Computed values

SrMgF4 (Cmcm) by r2SCAN (remark: without LO-TO splitting) -> maximum zone-center phonon frequency (no LO-TO splitting) 611 1/cm
SrICl (Pnma) by r2SCAN -> net spin moment 0.00 μB/atom
tetragonal AcSnBr (P4/nmm) by r2SCAN+rVV10 -> net spin moment 0.00 μB/atom
Li4SCl2 (R-3m) by r2SCAN -> D_calc 1.69 g/cm^3, energy above the convex hull of competing phases 33 meV/atom, atomization energy per atom 3.49 eV per atom
Ba2SrSiO (Pnma), temperature: 300 by Boltzmann equation in PET-MAD, on a structure that the potential relaxed and DFT didn't -> off-diagonal share of the lattice thermal conductivity at 300 K in an MLIP-based BTE calculation 16 %, proportion of heat-carrying phonon scattering due to 4-phonon interactions at 300 K (Peierls-Boltzmann equation, machine-learning force field) 8 %, Λ at κ_cum/κL = 0.5 (MLP-based phonon BTE, 300 K) 13.1 nm
trigonal SrLa2Sn2As4 (P-3m1) by HSE06 with spin-orbit coupling -> SOC-included electronic gap at the HSE06 level 0.02 eV, E_inv (HSE06, negative for inverted bands) 0.03 eV, topological energy gap from the HSE06 hybrid functional 0.00 eV
trigonal Zr2PTe2 (P-3m1) by r2SCAN+rVV10 -> net spin moment 0.00 μB/atom
tetragonal SrOsB (P4/nmm) by r2SCAN+rVV10 -> net spin moment 0.00 μB/atom
cubic Pd4H3 (Pm-3m) by r2SCAN -> theoretical E_gap 0.00 eV
monoclinic Li6MgBr6Cl2 (Cm) by HSE06 -> theoretical lowest direct bandgap 5.39 eV
tetragonal CaBeSiO4 (I-4) by DD-RSH-CAM -> theoretical bandgap difference (lowest direct − fundamental, DD-RSH-CAM) 0.20 eV
orthorhombic CsIO2 (Amm2) by r2SCAN -> r2SCAN-calculated ε_inf 3.64
tetragonal La2RhIn (P4/mmm) by r2SCAN+rVV10 -> D_calc 7.80 g/cm^3, atomization energy per atom 4.87 eV per atom, DOS at EF 0.751 per eV per atom
rhombohedral Hg9O (R-3m) by r2SCAN+rVV10, from the optical spectrum -> ωp,intra 5.39 eV
orthorhombic CsPbF3 (Amm2) by r2SCAN+rVV10 -> modulus of rigidity 5.2 GPa, Young's modulus 14.8 GPa
SrBiCl (P4/nmm) by r2SCAN+rVV10 -> D_calc 6.11 g/cm^3, energy above the convex hull of competing phases 63 meV/atom, atomization energy per atom 3.70 eV per atom, DOS at EF 0.10 per eV per atom